| Crystal | Symmetry | Case | Theory | Result |
|---|---|---|---|---|
| (101)-oriented intermetallic Ti4Fe5Ga surface | P4/mmm, tetragonal | 8.6 Å thick film | DFT-PBEsol | net magnetic moment 0.32 μB/atom |
| HfSn4S9Se | Cm | sheet, 1 layer | HSEsol | electron affinity 5.50 eV |
| In3Al5PAs7 | Cm, monoclinic | Zn at the Al position (Zn_Al) (site 2 of 5), sublattice concentration 1/15 | DFT-PBEsol | substitution energy 0.99 eV |
| intermetallic SrNbIr | P4/nmm, tetragonal | Hf at the Nb position (Hf_Nb), sublattice concentration 1/8 | r2SCAN+SOC | density of states within about 0.4 eV of the Fermi level 0.769 states/eV per atom |